formula & symmetry & system & method & remark & result \\
\hline
triclinic Ga5InP6 & P1, no. 1 & neutral P vacancy defect (Vac_P) (site 3 of 6), 24-atom cell & HSE06 & doubtful & total spin moment per cell 0.000 μB; largest single-site spin moment (m_max) 0.000 μB \\
orthorhombic MoTi3N2 & Imm2, no. 44 & (010) surface plane, 4.1 Å film & MACE-MPA-0 (machine-learned potential) & - & γ_surf 1.94 J/m² \\